Computed values

SevenNet-l3i5 (machine-learned potential) gives a (110)-oriented surface of Y₄ScSe₄ in No. 87 (12.3 Å thin film) a surface energy of 0.5 J/m2. r²SCAN+SOC predicts that the (100) surface of Y4SiSe3 in I4/mmm (14.3 Å film) (remark: doubtful: it includes the strain energy of another functional's geometry) has a surface energy of 0.7 J/m2. LDA gives the (10-10) surface of RuZn2Si in P63/mmc (10.3 Å film) (remark: doubtful: it includes the strain energy of another functional's geometry) a surface energy of 2.2 J/m2. optPBE-vdW predicts that the (111) surface of NbMo in Fd-3m (11.1 Å film) (remark: doubtful: it includes the strain energy of another functional's geometry) has a surface energy of 2.9 J/m2.